Task: estimate the r2SCAN result for ordered In0.625Ga0.375 [Cmmm, No. 65].
Answer: Drude plasma frequency 9.43 eV, v_F,rms 13.7 ×10⁵ m/s, electrical resistivity times electron MFP 8.17 ×10⁻¹⁶ Ω m², ħω_p,min 8.89 eV, largest intraband plasma frequency 9.71 eV and ρ_0λ along the best axis 7.61 ×10⁻¹⁶ Ω m²

Task: estimate the r2SCAN result for Mg11Rh2 [I-43m].
Answer: Drude plasma frequency 4.13 eV, v_F,rms 5.42 ×10⁵ m/s and electrical resistivity times electron MFP 16.9 ×10⁻¹⁶ Ω m²

Q: What does r2SCAN give for MoPd2Au [R-3m, No. 166]?
A: The Drude plasma frequency is 6.53 eV, the v_F,rms is 4.80 ×10⁵ m/s, the electrical resistivity times electron MFP is 7.09 ×10⁻¹⁶ Ω m², the ħω_p,min is 4.72 eV, the largest intraband plasma frequency is 7.27 eV and the ρ_0λ along the best axis is 5.76 ×10⁻¹⁶ Ω m².

Q: What does r2SCAN+rVV10 give for Ba2PdBi3 [Pmm2, No. 25]?
A: The Drude plasma frequency is 2.54 eV, the v_F,rms is 4.92 ×10⁵ m/s, the electrical resistivity times electron MFP is 38.0 ×10⁻¹⁶ Ω m², the ħω_p,min is 2.17 eV, the largest intraband plasma frequency is 2.84 eV and the ρ_0λ along the best axis is 31.8 ×10⁻¹⁶ Ω m².

Q: What does r2SCAN give for Zr2ZnP [Amm2, No. 38]?
A: The Drude plasma frequency is 3.69 eV, the v_F,rms is 3.98 ×10⁵ m/s, the electrical resistivity times electron MFP is 15.6 ×10⁻¹⁶ Ω m², the ħω_p,min is 3.03 eV, the largest intraband plasma frequency is 4.53 eV and the ρ_0λ along the best axis is 10.5 ×10⁻¹⁶ Ω m².

Q: What does r2SCAN+rVV10 give for TlAuSnTe2 [P2/c, No. 13]?
A: The Drude plasma frequency is 1.11 eV, the v_F,rms is 4.62 ×10⁵ m/s, the electrical resistivity times electron MFP is 218 ×10⁻¹⁶ Ω m², the ħω_p,min is 0.59 eV, the largest intraband plasma frequency is 1.65 eV and the ρ_0λ along the best axis is 117 ×10⁻¹⁶ Ω m².

Q: What does r2SCAN give for YMg11Ag [C2/m, No. 12]?
A: The Drude plasma frequency is 4.31 eV, the v_F,rms is 6.55 ×10⁵ m/s, the electrical resistivity times electron MFP is 18.6 ×10⁻¹⁶ Ω m², the ħω_p,min is 3.93 eV, the largest intraband plasma frequency is 4.98 eV and the ρ_0λ along the best axis is 14.7 ×10⁻¹⁶ Ω m².

Q: What does r2SCAN give for Ti2SbP [P63/mmc]?
A: The Drude plasma frequency is 2.29 eV, the v_F,rms is 3.30 ×10⁵ m/s, the electrical resistivity times electron MFP is 33.6 ×10⁻¹⁶ Ω m², the ħω_p,min is 2.27 eV, the largest intraband plasma frequency is 2.33 eV and the ρ_0λ along the best axis is 32.4 ×10⁻¹⁶ Ω m².